DFT results

Q: What does r2SCAN+D3(BJ) give for a sheet of Li2HOCl in P4mm (5 layers)?
A: The height between the outermost atoms is 20.60 Å and the mean spacing of the layers is 4.402 Å.

Q: What does mBEEF give for NiK3O2 in P4_12_12?
A: The calculated widest gap near the Fermi level is 1.179 eV and the calculated gap between filled and empty levels is 1.179 eV.

Q: What does DFT (PBEsol) give for Ru2NiPt in P4mm?
A: The elastic constant C44 is 176.3 GPa, the Poisson's ratio (Hill average) is 0.274, the longitudinal speed of sound in a polycrystal is 5.888 km/s, the transverse speed of sound in a polycrystal is 3.287 km/s and the elastic Debye temperature is 462.4 K.

Task: estimate the HSE06 hybrid DFT result for a (100)-oriented surface of GdOCl (gadolinium oxychloride) in P4/nmm (3.9 Å thick).
Answer: magnetic moment 2.33 μB/atom

Task: estimate the SevenNet-l3i5+D3(BJ) (machine-learned potential) result for PtS2Cl2 in C2/m (remark: doubtful: it relaxed to a cell whose proportions differ from the given one's by over 8%; without LO-TO splitting).
Answer: highest zone-center phonon 461 cm-1

Task: estimate the r2SCAN+rVV10 result for a cadmium dopant on a gold site in Zn2AuY3 in P-3m1 (1 in every 6 substituted).
Answer: density of states within about 0.4 eV of the Fermi level 0.673 states/eV per atom

Q: What does vdW-DF-cx give for V2N (divanadium nitride) in P4_2/mnm?
A: The density of states within about 0.4 eV of the Fermi level is 0.833 states/eV per atom.

Q: What does r2SCAN meta-GGA give for Ga6Ti5Hf in Immm?
A: The density of states within about 0.4 eV of the Fermi level is 0.644 states/eV per atom.

Q: What does DFT (PBEsol) give for Bi2Ca2TeSe3Br2 in Cm?
A: The volume is 31.0 Å³/atom.

Q: What does HSE06 hybrid DFT give for an aluminum dopant on a tin site in SnIn2TeO8 in Cmmm (1 in every 4 substituted) (remark: doubtful: it includes the strain energy of another functional's geometry)?
A: The substitution energy is -0.49 eV.

Task: estimate the HISS result for a gallium dopant on an indium site in InCu2BaS4 in I-42m (1 in every 4 substituted).
Answer: density of states within about 0.4 eV of the Fermi level 0.282 states/eV per atom

Q: What does PET-MAD-S 1.6 (machine-learned potential) give for Na substituting for Ge in β-MoGe2 in I4/mmm (1 in 18)?
A: The substitution energy is 1.54 eV.